First-principles data

Formula; Space group; Functional; Remark; Formation energy [eV/atom]
Cs4Sb2O5; Cm; SCAN+rVV10; doubtful: it includes the strain energy of another functional's geometry; -1.7
Co3Ag2Cu2; R3m; DFT (r2SCAN); -; 0.2
ordered Mg0.6Hg0.4Se; I-4m2; DFT-PBEsol; -; -0.8
ZrWSi; Pnma; hybrid DFT (HSE06); doubtful: it includes the strain energy of another functional's geometry; -0.7
OsRuP4; P2/m; r²SCAN+rVV10; doubtful: it includes the strain energy of another functional's geometry; -0.7
TaRuO4; I4_1md; r²SCAN+rVV10; -; -2.3
Ca3PtAl3Sn2; P-62m; hybrid DFT (HSE06); doubtful: it includes the strain energy of another functional's geometry; -0.7
V9Te8; P1; BEEF-vdW; doubtful: it includes the strain energy of another functional's geometry; -0.3
Cs2KRbTe2Se4; Cm; optPBE-vdW; -; -0.9
LaAgZn2; Fm-3m; DFT (r2SCAN); -; -0.3
CaY2Cu6; P6/mmm; SG4; doubtful: it includes the strain energy of another functional's geometry; -0.1
HfIrCoAl; F-43m; vdW-DF-cx; doubtful: it includes the strain energy of another functional's geometry; -0.8
AgAuNi6In2; Cm; DFT (r2SCAN); doubtful: it includes the strain energy of another functional's geometry; 0.1
Fe5Sb3As; Imm2; PET-OMat-S (machine-learned potential); -; 0.0
ordered Sc2Te0.5S0.5; Imma; DFT (LDA); doubtful: it includes the strain energy of another functional's geometry; -1.0
ordered Sb2Se0.5Te2.5; P2/m; PET-OMat-S+D3(BJ) (machine-learned potential); -; -0.2
BaPtAuAsSb; P4/nmm; MS0; -; -0.8
Pt6Al8Si; R-3; DFT-PBEsol; -; -0.9
Pd3PtP2Te6; P-3m1; r²SCAN-L; doubtful: it includes the strain energy of another functional's geometry; -0.2
Fe3GaAl; R-3m; DFT-PBEsol; -; -0.2
BaPb4Te5; Immm; PET-OMat-S (machine-learned potential); -; -0.7
Sc2LiAlGa; Pmc21; WC; doubtful: it includes the strain energy of another functional's geometry; -0.3
Ba4CoNi3Ga8; Cm; DFT (r2SCAN); -; -0.4
HfZr2MoC4; R3m; r²SCAN+SOC; doubtful: it includes the strain energy of another functional's geometry; -0.8